orthorhombic W2TaZrSi8 [C222], -3% uniaxial strain along [100]
functional: PET-OMat-S (machine-learned potential)
volume: 14.3 Å³ per atom

monoclinic HfCr2O5 [C2/c]
functional: PBE+U
energy of formation: -2.90 eV per atom

CdZnTe2 [R3m]
functional: RPBE
remark: doubtful: it includes the strain energy of another functional's geometry
energy of formation: -0.46 eV per atom

simple cubic Sn, at 4 GPa
functional: SCAN
theoretical band gap: 0.00 eV
observed: Sn (α (gray tin), Fd-3m) at ambient pressure: band gap = 0.0 eV (zero-gap)

tetragonal In4Ni [I4/mmm]
functional: PBEsol
density of states within about 0.2 eV of the Fermi level: 0.484 states/eV per atom

ordered In0.5Ga0.5Se, ultrathin sheet
functional: PBEsol
lowest optical phonon at the zone centre (negative if imaginary): 44.54 cm⁻¹

trigonal Al6Pt3Ir [P3m1]
functional: PET-OMat-S (machine-learned potential)
volume: 16.2 Å³ per atom

rhombohedral Sn5C3Ge2 [R3m]
functional: LDA
energy of formation: 0.45 eV per atom

Ga2AlSbAs2 [P3m1], -1% uniaxial strain along [11-20]
functional: PBEsol
energy relative to the unstrained cell: 0.614 meV/atom
uniaxial stress, positive in tension: -0.827 GPa

orthorhombic B3Sb2As [Imm2]
functional: r2SCAN
hole mass (harmonic mean over directions): 0.206 m_e

trigonal Ga2ScYO6 [P-3m1], -1.5% biaxial strain in the (10-10) plane
functional: PBEsol
theoretical band gap: 2.78 eV

rhombohedral CuLaSbCl [R3m]
functional: PET-MAD-S 1.6 (machine-learned potential)
elastic constant C11: 30.50 GPa
elastic constant C12: 13.53 GPa
elastic constant C13: 23.85 GPa
elastic constant C33: 69.37 GPa
elastic constant C44: -9.97 GPa

VHfS4, ultrathin sheet, -0.8% uniaxial strain in its plane, at right angles to a shortest lattice vector
functional: PBE
transverse strain in the plane: 0.146 %

tetragonal GaMn [P4/mmm], on the lattice of TiGa
functional: PET-OMat-S (machine-learned potential)
lowest optical phonon at the zone centre (negative if imaginary): 127.4 cm⁻¹

MnNbO4 [Cmmm]
functional: PBEsol
remark: not the ground state
density: 5.282 g/cm³
mean distance to the nearest neighbour: 1.952 Å
lattice constant a: 6.476 Å
lattice constant b: 6.936 Å
lattice constant c: 2.965 Å
mean distance from the Mn site to its 6 nearest neighbours: 2.008 Å
observed: MnNbO4 (rutile, P42/mnm): density = 5.02 g/cm³ (293 K, pycnometry)

hexagonal SnC [P6_3mc]
functional: PET-OMAD-S (machine-learned potential)
energy of formation: 0.75 eV per atom

cubic ZrNF [F-43m]
functional: vdW-DF-C09
volume: 11.5 Å³ per atom

trigonal GaIn2Sb3 [P3m1], +3% biaxial strain in the (10-10) plane
functional: WC
density of states within about 0.2 eV of the Fermi level: 0.038 states/eV per atom

tetragonal NiMnVTi [P4mm]
functional: PBEsol
energy of formation: -0.28 eV per atom

Pb3SO6, ultrathin sheet
functional: GLLB-SC
mean electron mass: 0.60 electron masses

PbGeZrTiO6 [Pmm2]
functional: r2SCAN
remark: doubtful: it includes the strain energy of another functional's geometry
energy of formation: -2.55 eV per atom

tetragonal ZnCd2Te3 [I-4m2]
functional: PBEsol
lattice constant a: 4.481 Å
lattice constant c: 19.15 Å
density: 5.814 g/cm³
mean distance to the nearest neighbour: 2.727 Å
shortest distance from Cd to its first shell of neighbours: 2.797 Å
longest distance from Cd to its first shell of neighbours: 2.801 Å

monoclinic AlGa2ScO6 [Cm], at 3 GPa
functional: GLLB-SC
theoretical smallest direct gap: 5.954 eV

SnSiO4 [Cmmm], -0.5% biaxial strain in the (010) plane
functional: GLLB-SC
theoretical smallest direct gap: 4.633 eV

orthorhombic AlGaNSb [Pmm2]
functional: PBE
density: 5.091 g/cm³
mean distance to the nearest neighbour: 2.160 Å
lattice constant a: 3.293 Å
lattice constant b: 4.029 Å
lattice constant c: 5.715 Å
mean distance from the Sb site to its 4 nearest neighbours: 2.723 Å

montroydite (HgO)
functional: PBEsol+D3(BJ)
hole mass (harmonic mean over directions): 1.240 m_e

hexagonal ordered Sn0.5Ge0.5 [P6_3mc], -0.8% uniaxial strain along [11-20]
functional: PET-OMat-S (machine-learned potential)
volume: 29.9 Å³ per atom

monoclinic ordered Zr0.5Ti0.5O2 [P2_1]
functional: r2SCAN
remark: doubtful
mean electron mass: 4.20 electron masses

TaNb3C2N2 [C2/m], +4.5% biaxial strain in the (100) plane
functional: AM05
volume: 11.3 Å³ per atom

tetragonal AgInCu2Au2 [I4mm]
functional: PBEsol
energy of formation: 0.00 eV per atom

half-Heusler TaFeSb [F-43m]
functional: LDA
hole mass (harmonic mean over directions): 0.950 m_e

monoclinic Sn2GeSiO8 [Pm], +1.5% biaxial strain in the (001) plane, other dimensions held
functional: HSE06@PBE
theoretical smallest direct gap: 2.563 eV